According to DFT-r2SCAN, Ti on Si's site at the Si core of the basal 30° Shockley partial in SiC [P63mc] (4H polytype, Burgers vector 1/3⟨1-100⟩, line along ⟨11-20⟩, glide plane (0001), core structure: glide set, with its core atoms paired along the line, one defect per 12.3 Å of line) (remark: this method missed its lab check in Si) has a dislocation binding energy of the defect with charge 0, positive if attractive of 0.63 eV. At the dielectric-dependent r2SCAN hybrid on r2SCAN geometries level, H substituting for N at an a-type threading edge dislocation (TED) in GaN [P6_3mc] (Burgers vector 1/3⟨11-20⟩, line along [0001], glide plane (1-100), core structure: 5/7 ring, one defect per 10.4 Å of line) (remark: the same calculation in r2SCAN missed its lab check in Si) shows a defect–dislocation binding energy (>0 attractive), Fermi level 51% up the band gap, core charge 0, bulk charge +2 of 4.54 eV. At the DFT-r2SCAN level, interstitial C in the core of the full 60° dislocation of Si [Fd-3m] (Burgers vector 1/2⟨110⟩, line along ⟨110⟩, glide plane (111), core structure: glide set, with a 5/7 ring and its core atoms paired along the line, one defect per 15.4 Å of line) (remark: this method missed its lab check; the clean dislocation would itself be charged) shows a dislocation binding energy of the defect with charge 0, positive if attractive of 1.95 eV. At the DFT-PBEsol level, Mo substituting for W at a ⟨100⟩ edge dislocation in W [Im-3m] (dislocation with b = ⟨100⟩ lying along ⟨011⟩ in the (011) slip plane, defect–image distance 8.9 Å along the line) (remark: the same calculation in r2SCAN missed its lab check) shows a segregation energy to the dislocation, sign chosen so that positive means attraction of 0.20 eV. According to dielectric-dependent r2SCAN hybrid on r2SCAN geometries, Cu on Ga's site at the Ga core of the 90° Shockley partial in GaAs [F-43m] (Burgers vector 1/6⟨112⟩, line along ⟨110⟩, glide plane (111), core structure: glide set, with the double-period reconstruction, one defect per 16.0 Å of line) (remark: the same calculation in r2SCAN missed its lab check in Si) has a defect–dislocation binding energy at midgap E_F, q = 0 at the core and q = -2 in the bulk, positive for attraction of 0.73 eV. According to DFT-r2SCAN, the Ge vacancy at the 90° Shockley partial in Ge [Fd-3m] (Burgers vector 1/6⟨112⟩, line along ⟨110⟩, glide plane (111), core structure: glide set, with the double-period reconstruction, one defect per 16.1 Å of line) (remark: this method missed its lab check in Si) has a binding energy to the dislocation (positive = attractive) at a Fermi level 0.02 eV above the VBM of 1.47 eV and a binding energy to the dislocation (positive = attractive) at a Fermi level 0.24 eV above the VBM of 1.40 eV. At the RPBE on PBEsol geometries level, Ru-site Zn at an ⟨a⟩ edge dislocation of the prismatic slip system in Ru [P6_3/mmc] (1/3⟨11-20⟩(1-100) slip system, line direction ξ = [0001], 1 defect per 8.5 Å of line length) (remark: the same calculation in r2SCAN missed its lab check in other metals) shows a segregation energy to the dislocation, sign chosen so that positive means attraction of 1.09 eV. According to RPBE on PBEsol geometries, Ru on Ir's site at the 1/2⟨110⟩ edge dislocation in Ir [Fm-3m] (Burgers vector 1/2⟨110⟩, line along ⟨112⟩, glide plane (111), one defect per 9.4 Å of line) (remark: the same calculation in r2SCAN missed its lab check in other metals) has a segregation energy to the dislocation, sign chosen so that positive means attraction of 0.07 eV. According to DFT-PBEsol, Cu solute substituting for Al at the edge dislocation with Burgers vector 1/2⟨110⟩ in Al [Fm-3m] (1/2⟨110⟩(111) slip system, dislocation line along ⟨112⟩, one defect every 9.8 Å along the dislocation) (remark: the same calculation in r2SCAN missed its lab check) has a segregation energy to the dislocation, sign chosen so that positive means attraction of 0.22 eV. At the RPBE on PBEsol geometries level, Mo-site In impurity at the screw dislocation (b = 1/2⟨111⟩) in Mo [Im-3m] (b = 1/2⟨111⟩, line direction ⟨111⟩, defect spacing of 8.1 Å along the line) (remark: the same calculation in r2SCAN missed its lab check in other metals) shows a segregation energy to the dislocation, sign chosen so that positive means attraction of 0.59 eV. According to RPBE on PBEsol geometries, carbon interstitial at a screw dislocation with Burgers vector b = 1/2⟨111⟩ in Ta [Im-3m] (b = 1/2⟨111⟩, line direction ⟨111⟩, defect spacing of 8.5 Å along the line) (remark: the same calculation in r2SCAN missed its lab check) has a segregation energy to the dislocation, sign chosen so that positive means attraction of 0.42 eV. According to r2SCAN on PBEsol geometries, Au solute substituting for Cu at the edge dislocation with Burgers vector 1/2⟨110⟩ in Cu [Fm-3m] (1/2⟨110⟩(111) slip system, dislocation line along ⟨112⟩, one defect every 8.7 Å along the dislocation) (remark: this method missed its lab check) has a segregation energy to the dislocation, sign chosen so that positive means attraction of 0.27 eV.